First-principles data

## NH3 adsorbed on hydroxylated wurtzite ZnO(10-10), with 3.0 terminal OH, 3.0 bridging OH and 3.0 H2O per nm², coverage 0.75 per nm², intact
HSE06-D3//r2SCAN+rVV10 results
remark: not checked against measurements
adsorption energy (negative if bound): -0.56 eV

## surface-bound SiH3OH on silicon-terminated tetragonal WSi2(112)
rev-vdW-DF2 results
remark: this method missed its lab check
adsorption energy (negative if bound): -0.60 eV
formation energy (against H2O(g), SiH4(g) and H2(g)): -1.24 eV

## Si0.5Ge0.5(100)-(2×1) with H-capped dimers (one H per dimer atom) and adsorbed SiF2, coverage 0.82 per nm², intact
rev-vdW-DF2//r2SCAN+rVV10 results
remark: not checked against measurements; one random arrangement of the alloy; at best metastable, as a reacted form is lower in r2SCAN+rVV10
adsorption energy (negative if bound): -0.36 eV

## Co2(CO)8 adsorbed on the hydroxylated (0001) surface of α-Al2O3, with 15.3 bridging OH groups per nm², coverage 0.73 per nm², intact
RPBE-D3//r2SCAN+rVV10 results
remark: not checked against measurements
adsorption energy (negative if bound): -0.61 eV

## adsorbed SiH3Cl on Si(111):H with every surface Si site bearing one H, coverage 0.87 per nm², intact
RPBE-D3//r2SCAN+rVV10 results
remark: not checked against measurements
adsorption energy (negative if bound): -0.21 eV

## MoCp(CO)2(NO) adsorbed on Mo(110) precovered with 9.1 NH per nm², 1.75 nm² cell
RPBE//rev-vdW-DF2 results
remark: the same calculation in rev-vdW-DF2 missed its lab check on clean surfaces
adsorption energy (negative if bound): -2.17 eV

## C2H5SH adsorbed on the clean GaAs(110) surface, coverage 0.74 per nm², intact
rev-vdW-DF2//r2SCAN+rVV10 results
remark: the same calculation in r2SCAN+rVV10 missed its lab check
adsorption energy (negative if bound): -0.90 eV

## trimethylchlorosilane (TMCS) on a bare (110)-oriented InP substrate, coverage 0.68 per nm², intact
ωB97M-V//r2SCAN+rVV10 results
remark: the same calculation in r2SCAN+rVV10 missed its lab check
adsorption energy (negative if bound): -0.77 eV